[LDA] As3N5 (Imm2): electron effective mass = 0.36 electron masses